Calculated properties

formula & symmetry & system & measured & theory & calculated band gap [eV] \\
\hline
delta-TiN & - & - & band gap 0 eV (rock-salt (B1), a metal, no gap) & PBE+SOC & 0.0 \\
Ba4Se3O & Pm-3m & - & - & GGA-PBE & 1.4 \\
trigonal InB2AlN4 & P3m1, no. 156 & - & - & r²SCAN & 0.9 \\
SrSc2TiO6 & R32 & - & - & GGA-PBEsol & 2.2 \\
cubic TiPdSi & F-43m, no. 216 & - & - & HSE & 1.2 \\
tetragonal SrPbSn2O6 & I4mm, no. 107 & - & - & optB88-vdW & 0.6 \\
HfZrSi2O8 & C222 & on the lattice of HfZrTi2O8 & - & HSE & 5.2 \\
monoclinic MgCd2ZnTe4 & Cm, no. 8 & - & - & PBE0@PBE & 2.4 \\